First-principles data

DFT (LDA) gives InAlS2 in #46 (remark: doubtful: it includes the strain energy of another functional's geometry) an energy relative to the I4/mcm phase of 74.72 meV/atom.